Simulation summary

According to DFT-PBEsol, CSSc6Zn2 [C2/m, No. 12] has a density of electronic states g(E) within roughly 0.4 eV on either side of the Fermi level of 0.887 states/eV per atom, a G_Hill of 44.06 GPa, an isotropic Young's modulus in the Voigt–Reuss–Hill (VRH) scheme of 112.3 GPa, a largest normal-mode wavenumber at the simulation cell's Brillouin-zone center of 482.6 1/cm, an enthalpy of mixing ΔH_mix from the Cmcm end members Sc3ZnC and Sc3ZnS of -1.309 meV atom⁻¹ and a Hill-averaged Poisson ratio of 0.275.

At the DFT-PBEsol level, Pt substituting for Pd (site 2 of 4) in WPd9Zn2 [P4/mmm] (1 in 36) shows a density of electronic states g(E) within roughly 0.4 eV on either side of the Fermi level of 0.684 states/eV per atom.

At the DFT-r2SCAN level, a Cl dopant on an I site in Br2IZr [Ama2, No. 40] (1 in 8) (remark: doubtful: the cells may differ in a second way, such as a distortion that only some of them made, so their differences needn't come from the stated change) shows a density of electronic states g(E) within roughly 0.4 eV on either side of the Fermi level of 0.302 states/eV per atom.

According to MS0, a neutral Ga vacancy in AgAl5Ga2 [C2/m, No. 12] (32-atom cell) has a density of electronic states g(E) within roughly 0.4 eV on either side of the Fermi level of 0.360 states/eV per atom.

According to HISS, AsPdRu [F-43m, No. 216] has a density of electronic states g(E) within roughly 0.4 eV on either side of the Fermi level of 0.323 states/eV per atom.

At the HSEsol level, Fe2La [Fd-3m, No. 227] shows a density of electronic states g(E) within roughly 0.4 eV on either side of the Fermi level of 0.667 states/eV per atom, a spin polarization near the Fermi level of -25.22 % and a largest atomic spin magnetic moment of 2.910 Bohr magnetons.

According to r2SCAN+SOC, a Nb dopant on an Al site in aluminium diboride [P-3m1, No. 164] (1 in 18) has a density of electronic states g(E) within roughly 0.4 eV on either side of the Fermi level of 0.107 states/eV per atom.

At the DFT-r2SCAN level, FeSiTi [P-62m, No. 189] (remark: doubtful: the average over energy may be far from the value at the Fermi level itself, and can even change the other way) shows a density of electronic states g(E) within roughly 0.4 eV on either side of the Fermi level of 0.583 states/eV per atom and a spin polarization near the Fermi level of 16.48 %.

At the DFT-PBEsol level, a Mo dopant on a Ni site in Cu3Au-type MnNi3 (16.7% Mo) (remark: doubtful: the average over energy may be far from the value at the Fermi level itself, and can even change the other way) shows a density of electronic states g(E) within roughly 0.4 eV on either side of the Fermi level of 0.964 states/eV per atom and a spin polarization near the Fermi level of -6.28 %.

According to DFT-HSE06, O substituting for N in HfZrN [P3m1] (1 in 9) has a density of electronic states g(E) within roughly 0.4 eV on either side of the Fermi level of 0.515 states/eV per atom.

In experiments on ZnV2O4 (Fd-3m), the ordered moment is 0.8 μB (for V). According to DFT-PBEsol, ZnV2O4 [Fd-3m] (remark: not the ground state) has a density of electronic states g(E) within roughly 0.4 eV on either side of the Fermi level of 0.655 states/eV per atom, a spin polarization near the Fermi level of 70.75 % and a largest atomic spin magnetic moment of 1.499 Bohr magnetons.

At the DFT (LDA) level, BiGaSe2Te [P3m1, No. 156] shows a density of electronic states g(E) within roughly 0.4 eV on either side of the Fermi level of 0.140 states/eV per atom.

According to DFT-r2SCAN, an Ag dopant on an In site in CaIn2 [P63/mmc, No. 194] (8.33% Ag) has a density of electronic states g(E) within roughly 0.4 eV on either side of the Fermi level of 0.282 states/eV per atom.

According to DFT-HSE06, CuPt3Sc2Si4 [P-4m2, No. 115] has a density of electronic states g(E) within roughly 0.4 eV on either side of the Fermi level of 0.369 states/eV per atom.

At the DFT-HSE06 level, A15 SnV3 [Pm-3n, No. 223] shows a density of electronic states g(E) within roughly 0.4 eV on either side of the Fermi level of 0.888 states/eV per atom.

At the DFT (LDA) level, an In dopant on a Sc site (8-fold site) in Sc5Si3 [P63/mcm, No. 193] (1 in 30) shows a density of electronic states g(E) within roughly 0.4 eV on either side of the Fermi level of 0.713 states/eV per atom.